First-principles data

| Crystal | Space group | Case | Method | Remark | Result |
|---|---|---|---|---|---|
| HfN | Fm-3m | Cl migration by the interstitial mechanism, at rest Cl takes a site of N and pushes that atom out, at the highest saddle for diffusion in three dimensions, Cl next to 4 N and 4 Hf, host N displaced off the lattice sites | r²SCAN | - | d_min(Cl-N) 2.23 angstrom; d_min(Cl-Hf) 2.24 angstrom; Cl offset from the closest perfect-lattice N position (a vacancy) 1.29 angstrom; Cl jump distance 1.55 angstrom |
| gaseous SbCl3(OMe2) | - | name: trichloro(dimethyl ether)antimony | binary-encounter-Bethe (BEB) theory on Hartree-Fock orbitals with an ωB97M-V threshold | not checked against measurements | electron ionization (EI) cross-section peak energy 72 eV |
| Ru(acac)2(CO)2 adsorbed on Ru(10-15) | - | acac: acetylacetonate | rev-vdW-DF2 | this method missed its lab check on binding energies; some starts fell apart, so it may be short-lived | harmonic Gibbs free energy of adsorption at 10 Pa and 200 °C -1.96 eV; harmonic Gibbs free energy of adsorption at 10 Pa and 300 °C -1.60 eV; harmonic Gibbs free energy of adsorption at 10 Pa and 400 °C -1.24 eV |
| iridium(111) carrying a quarter monolayer of oxygen in fcc hollows, (2×2) | - | band of the bend of CH bonded to two C, Ir and Pt (mixed with the rock of CH2 bonded to C and Ir; the 4th highest in wavenumber of 4 such; 2 modes per cell) at the reacting site after the step Pt(MeCp)Me3 → C9H15Pt* + H* (Pt(MeCp)Me3 dissociates at a C-H bond of the ring's methyl), cell area 1.0 nm² | rev-vdW-DF2 | such values missed their lab check in r2SCAN+rVV10; the product may have lower forms | intensity-weighted mean harmonic frequency 762 cm-1 |
| m-HfO₂ | - | (S_O + Hᵢ) complex, charge state 0, total spin 1/2, O site with CN = 3 (avg. O–Hf 2.08 Å), point group ≈ C1 | r²SCAN on HSE06 geometries | this charge is never the stable one | spin population summed over all H atoms 0.36 electrons; spin population summed over all Hf atoms 0.14 electrons; spin population summed over all O atoms 0.19 electrons; spin population summed over all S atoms 0.31 electrons |
| bilayer of α-In2Se3-type Al2Se3 (fourfold side down) midway between AbBcA BcCaB and AbBcA CaAbC stacking | - | stacking sequence read from the bottom up, capital letters denote anions | rev-vdW-DF2 | not checked against measurements; rough, as the gap is nearly or fully closed | Δφ (electrostatic potential in vacuum, above minus below) -3299.7 mV |
| HfZrO₄ | Pc, monoclinic | (N_O + Sr_Hf) complex, polar orthorhombic phase, Hf and Zr in alternate (001) planes, charge +2, spin 1/2, on the O site with 2 Hf and 1 Zr at a mean 2.11 Å, about C1 symmetry, nucleus: Zr with 6 O at 1.99 to 2.48 Å and 1 N at 2.23 Å, 2.23 Å from the atom with the most spin | DD-PBE0 on HSE06 geometries | - | C_Q(⁹¹Zr) 72.3 MHz; atomic spin population (Voronoi partitioning) 0.018 electrons |
| gas-phase reaction SiClI₂CH₃ + HI → SiClI₃ + CH₄ | - | - | r²SCAN-D4//ωB97X-D3(BJ) | the same calculation in ωB97M-V missed its lab check on activation energies | H(TS) − H(separated reactants) at 298 K on the singlet (S = 0) surface 196.6 kJ/mol |
| wurtzite AlN | P6₃mc, hexagonal | Ru_Al center, charge 0, spin 1/2, about C1 symmetry, nucleus: N with 3 Al at 1.84 to 1.88 Å and 1 Ru at 2.02 Å, 2.02 Å from the atom with the most spin, the higher in isotropic coupling's size of 2 such | HSE06 | - | l = 1 component of the spin population in the atom's PAW sphere 0.035 electrons |
| amorphous In-Zn oxide (In:Zn = 2:1) | - | O atom (bonded to 4 In at 2.06 to 2.30 Å), defect-free, quenched sample 7 | r²SCAN with semicore states | such values missed their lab check; a learned potential made the glass | ¹⁷O QCC (C_Q) 1.83 MHz |
| V2N | P-31m | dissolved Ca, rich limits set by the pure elements or spontaneous vacancies, ignoring other compounds | optB86b-vdW on r²SCAN geometries | the same calculation in r2SCAN missed its lab check | activation energy for V-vacancy-mediated diffusion at equilibrium under V-rich conditions, referenced to the most stable site 4.98 eV; equilibrium activation energy for diffusion by the V vacancy mechanism, relative to its most stable site (N-rich limit) 3.34 eV |
| HfAl | Cmcm, orthorhombic | Cl at a vacancy of Al near Al on Hf's site | LAK + defect scattering theory | not checked against measurements | orientationally averaged specific residual resistivity (dilute limit) 51.1 μΩ cm per at.% |
| unmodified NiAl (110) surface | - | ordered monolayer of the phosphonic acid C11H23O3P (R-PO(OH)2 → RPO3H* + ½ H2, R = undec-10-enyl), areal density 3.46 nm⁻², 2-molecule supercell | rev-vdW-DF2 | - | number of gauche dihedrals in the tail chains 0 per cell; average number of bonds anchoring the adsorbate to the surface 2 per molecule; mean molecule–substrate oxygen–aluminum bond distance 1.90 angstrom |
| O vacancy decorated with a single H in a-In-Ga-Sn-Zn-O (In:Ga:Sn:Zn = 2:1:1:2) | - | - | r²SCAN | a learned potential made the glass; not checked against measurements; the RPA puts such levels lower in energy; some of its traps are shallow in r2SCAN, and may ionise in a larger cell; at some sites another trap is over 1 eV lower | site-to-site standard deviation of the +1/-1 thermodynamic transition level 0.26 eV; spread (1σ) of the +1/-1 defect transition level over sites, once any downhill hop has occurred in each charge state 0.28 eV |
| amorphous InZnO_x (In/Zn = 1/2) | - | Zn atom (neighbours O at 1.87, 1.95 and 2.14 Å; H at 1.57 Å; nearest metal Zn at 2.82 Å; 1.57 Å from the defect) at interstitial H (charge -1; as H on metal; nearest metals Zn at 1.6 Å, In at 1.9 Å, Zn at 2.1 Å, Zn at 2.6 Å and Zn at 3.2 Å) | HSE06 ΔSCF on r²SCAN geometries | not checked against measurements; a learned potential made the glass; usually not the lowest form at this charge; without the cell's charged background, about 0.2 eV higher per unit of positive charge | Zn 2p chemical shift in binding energy, referenced to the average of all Zn sites in the defect-free film -0.03 eV |
| As₂Se₃ in non-crystalline form | - | one CO2 molecule, most favorable site in one cell, center to nearest glass atom 2.37 Å before insertion, shortest contact after insertion 2.97 Å for O–As, no thermal motion | r²SCAN+rVV10 | a learned potential made the glass | highest harmonic vibrational wavenumber of the guest in the rigid glass 2380 cm-1; 2nd highest harmonic frequency of the guest (host atoms fixed) 1340 cm-1; 3rd highest guest harmonic frequency in the frozen-host approximation 580 cm-1; harmonic wavenumber ν̃ of the 4th highest guest mode in a rigid glass matrix 570 cm-1; harmonic wavenumber ν̃ of the 5th highest guest mode in a rigid glass matrix 170 cm-1; harmonic wavenumber ν̃ of the 6th highest guest mode in a rigid glass matrix 130 cm-1 |